Calculated properties

formula & symmetry & case & method & result & observed \\
\hline
Co$_{2}$AlIn & P-3m1 & with the lattice vectors of Rh$_{2}$AlIn & DFT (LDA) & magnetic moment 0.12 μB per atom & - \\
Nb$_{5}$Cr & Cmmm & +2% (001) biaxial strain & SevenNet-l3i5 (machine-learned potential) & volume 17.8 Å³ per atom & - \\
Ba$_{3}$SrGe$_{2}$O$_{8}$ & Amm2 & under +3% shear between [100] and [010] & DFT-HSE06 & mean distance to the nearest neighbour 2.126 Å; shortest distance from O to its first shell of neighbours 1.856 Å; longest distance from O to its first shell of neighbours 2.007 Å & - \\
LaBi (lanthanum monobismuthide) & P4/mmm & at 1.5 GPa & DFT-r2SCAN & density of states within about 0.2 eV of the Fermi level 0.389 states/eV per atom & - \\
CaTiSeO$_{6}$ & P312 & with the lattice vectors of CaGeSeO$_{6}$ & DFT-r2SCAN & elastic constant C33 157.1 GPa; elastic constant C44 51.91 GPa; Poisson's ratio (Hill average) 0.320; longitudinal speed of sound in a polycrystal 7.248 km/s; transverse speed of sound in a polycrystal 3.731 km/s; elastic Debye temperature 548.5 K & - \\
As$_{2}$Se$_{3}$ (diarsenic triselenide) & C2/m & at 4.5 GPa & B3LYP & calculated smallest direct gap 1.368 eV & As2Se3 (phase not stated) at ambient pressure: smallest direct gap = 2.0 eV (single crystal, 300 K, optical absorption) \\
Ba$_{2}$La$_{2}$S$_{5}$ & Ima2 & - & DFT-PBEsol & density 4.117 g/cm³; mean distance to the nearest neighbour 2.806 Å; lattice constant a 19.30 Å; lattice constant b 7.886 Å; lattice constant c 7.556 Å; mean distance from the La site to its first shell of neighbours 2.783 Å & - \\
RbNaZnTe$_{2}$ & C2/c & - & DFT-r2SCAN & formation energy -0.95 eV per atom & - \\